Ti4RuPd(101) surface (P4/mmm, No. 123), 11.7 Å thin film | WC | N(E) within ~0.2 eV of EF: 0.917 states/eV per atom